Computed values

ordered Sr0.5Ca0.5CrO4 in I-4m2, tetragonal, neutral oxygen-site vacancy (V_O) (site 1 of 2), 36-site supercell by r2SCAN+rVV10 -> total magnetic moment per cell 2 μB, maximum atom-resolved spin moment 0.889 μB
TlMnSbI6 in P312, trigonal, neutral hydrogen in an interstitial position (H_i), 27-site supercell by r²SCAN -> total magnetic moment per cell 14 μB, maximum atom-resolved spin moment 4.626 μB
B2 rubidium hydride, barium atom occupying a rubidium lattice site (Ba_Rb), sublattice concentration 1/16 by LDA (remark: doubtful) -> total magnetic moment per cell 0.047 μB, maximum atom-resolved spin moment 0.009 μB
CaPdO3 in P6322, hexagonal, sodium atom occupying a calcium lattice site (Na_Ca), sublattice concentration 1/6 by LDA (remark: doubtful) -> total magnetic moment per cell 0.001 μB, maximum atom-resolved spin moment 0.000 μB
cubic perovskite potassium tantalate, molybdenum atom occupying a tantalum lattice site (Mo_Ta), sublattice concentration 1/8 by r²SCAN (remark: doubtful) -> total magnetic moment per cell 0.333 μB, maximum atom-resolved spin moment 0.188 μB
MnTe2 in P-3m1, V substituting for Mn, 1 in 9 by HSE06 (remark: doubtful: the k-mesh, or the interpolation on it, may be too coarse) -> total magnetic moment per cell 27.25 μB
ordered ZnSe0.75Te0.25 in Pmm2, orthorhombic, antimony atom occupying a tellurium lattice site (Sb_Te), sublattice concentration 1/4 by r2SCAN+D4 (remark: doubtful: the moment doesn't fit the electron count, so bands are partly filled on this k-mesh) -> total magnetic moment per cell 0.779 μB, maximum atom-resolved spin moment 0.175 μB
ScZr2In3 in Cmmm, orthorhombic, titanium atom occupying a scandium lattice site (Ti_Sc), sublattice concentration 1/6 by HSE06 (remark: doubtful) -> total magnetic moment per cell 4.879 μB
HfSiC2 in P63mc, hexagonal, antimony atom occupying a silicon lattice site (Sb_Si) (site 2 of 2), sublattice concentration 1/12 by TASK -> total magnetic moment per cell 1 μB, maximum atom-resolved spin moment 0.081 μB
TlTaF6 in Fm-3m, cubic, hafnium atom occupying a tantalum lattice site (Hf_Ta), sublattice concentration 1/4 by PBEsol (remark: doubtful) -> total magnetic moment per cell 1 μB, maximum atom-resolved spin moment 0.118 μB
rhombohedral Ba2BiTaO6, lithium atom occupying a tantalum lattice site (Li_Ta), sublattice concentration 1/4 by HSE06 (remark: doubtful) -> total magnetic moment per cell 0.252 μB, maximum atom-resolved spin moment 0.025 μB
HBiSe2O6 in Cmc21, orthorhombic, neutral bismuth-on-selenium antisite (Bi_Se) (site 2 of 2), 60-site supercell by rVV10 -> total magnetic moment per cell 1 μB, maximum atom-resolved spin moment 0.144 μB
Cd5HgS2Se4 in P3, trigonal, silver atom occupying a cadmium lattice site (Ag_Cd) (next to 1 S and 3 Se), sublattice concentration 1/15 by DD-PBE0 (remark: doubtful) -> total magnetic moment per cell 1 μB
beryllium selenide in P4/nmm, tetragonal, antimony atom occupying a selenium lattice site (Sb_Se), sublattice concentration 1/16 by rVV10 (remark: doubtful: the moment doesn't fit the electron count, so bands are partly filled on this k-mesh) -> total magnetic moment per cell 0.555 μB, maximum atom-resolved spin moment 0.096 μB
TaCrAlC in P-6m2, neutral Al vacancy (next to 6 Al and 6 Ta), 32-atom cell by PBEsol (remark: doubtful) -> total magnetic moment per cell 0.000 μB
Cs2CaSe2 in C2/c, monoclinic, neutral cesium-site vacancy (V_Cs), 30-site supercell by PBEsol (remark: doubtful) -> total magnetic moment per cell 0.111 μB, maximum atom-resolved spin moment 0.045 μB
Y2MnS4 in Cmc21, As substituting for S (site 4 of 4), 1 in 16 by r2SCAN+rVV10 (remark: not the ground state) -> total magnetic moment per cell 19 μB, maximum atom-resolved spin moment 4.470 μB
TiCoPtAl in R3m, rhombohedral, palladium atom occupying a platinum lattice site (Pd_Pt), sublattice concentration 1/8 by r²SCAN -> total magnetic moment per cell 0.000 μB, maximum atom-resolved spin moment 1.673 μB
MnRh2S4 in I41/amd, tetragonal, palladium atom occupying a rhodium lattice site (Pd_Rh), sublattice concentration 1/8 by r2SCAN+rVV10 (remark: doubtful) -> total magnetic moment per cell 0.000 μB, maximum atom-resolved spin moment 4.134 μB
InCr3VTe8 in R3m, rhombohedral, neutral tellurium-site vacancy (v_Te) (next to 3 Cr and 1 In), 26-site supercell by HSE06 -> total magnetic moment per cell 20.2 μB, maximum atom-resolved spin moment 3.543 μB
CuMn4GaSe8 in I-4m2, tetragonal, neutral selenium-site vacancy (V_Se) (next to 1 Ga and 3 Mn), 28-site supercell by HISS -> total magnetic moment per cell 32 μB, maximum atom-resolved spin moment 4.430 μB
CsCoC4O4 in I-4, tetragonal, neutral cobalt-site vacancy (V_Co), 40-site supercell by MS1 -> total magnetic moment per cell 1.002 μB, maximum atom-resolved spin moment 0.063 μB
iron(II,III) oxide in I41/amd, tetragonal, lithium atom occupying an iron lattice site (Li_Fe) (4-fold site), sublattice concentration 1/12 by HSE06 -> total magnetic moment per cell 53 μB, maximum atom-resolved spin moment 4.150 μB
In3Ga2N5 in Cm, neutral N interstitial, 30-atom cell by r2SCAN+D3(BJ) (remark: doubtful: the moment doesn't fit the electron count, so bands are partly filled on this k-mesh) -> total magnetic moment per cell 1.125 μB, maximum atom-resolved spin moment 0.216 μB
lithium oxide in P42/mnm, tetragonal, phosphorus atom occupying an oxygen lattice site (P_O), sublattice concentration 1/8 by PBEsol+SOC (remark: doubtful: the moment doesn't fit the electron count, so bands are partly filled on this k-mesh) -> total magnetic moment per cell 0.647 μB, maximum atom-resolved spin moment 0.207 μB, maximum on-site orbital magnetic moment (absolute value) 0.001 μB
CsC2N2I3 in Pmmn, O substituting for N, 1 in 8 by PBEsol -> total magnetic moment per cell 1 μB, maximum atom-resolved spin moment 0.301 μB
Ti2Si3C5 in I-4m2, tetragonal, tantalum atom occupying a titanium lattice site (Ta_Ti), sublattice concentration 1/10 by r²SCAN (remark: doubtful) -> total magnetic moment per cell 0.111 μB, maximum atom-resolved spin moment 0.007 μB
Na2FeBr4 in Cmmm, orthorhombic, chlorine atom occupying a bromine lattice site (Cl_Br) (5-fold site), x_Cl = 25% by TASK -> total magnetic moment per cell 4 μB, maximum atom-resolved spin moment 3.695 μB
RbKAlF5 in Pmmm, orthorhombic, neutral potassium-site vacancy (V_K), 32-site supercell by r²SCAN -> total magnetic moment per cell 1 μB, maximum atom-resolved spin moment 0.066 μB
ZnN6 in C2, monoclinic, neutral nitrogen-site vacancy (V_N) (site 6 of 8), 42-site supercell by r2SCAN+D3(BJ)-ATM -> total magnetic moment per cell 1 μB, maximum atom-resolved spin moment 0.195 μB
cubic perovskite RbUO3, cesium atom occupying a rubidium lattice site (Cs_Rb), sublattice concentration 1/8 by PBEsol -> total magnetic moment per cell 8 μB, maximum atom-resolved spin moment 0.851 μB
ZnInGeN3 in P21, monoclinic, neutral zinc-site vacancy (V_Zn), 36-site supercell by r2SCAN+D3(BJ) -> total magnetic moment per cell 2 μB, maximum atom-resolved spin moment 0.635 μB